r2SCAN run on orthorhombic Ba2 Ga3 Pd1 in #25 finished: density of states at the Fermi energy = 0.34 per eV per atom